DFT results

When indium replacing gallium next to iron replacing gallium (In_Ga–Fe_Ga) in wurtzite gallium(III) nitride (P63mc) (charge +1, spin 2, about Cs symmetry, nucleus: Ga with 4 N at 1.93 to 1.99 Å, 3.24 Å from the atom with the most spin, mean of 2 alike) is calculated with PBEsol on HSE06 geometries, the quadrupole coupling eQVzz/h of ⁶⁹Ga is 11.9 MHz and the net spin on the atom (in its Voronoi cell) is 0.011 electrons.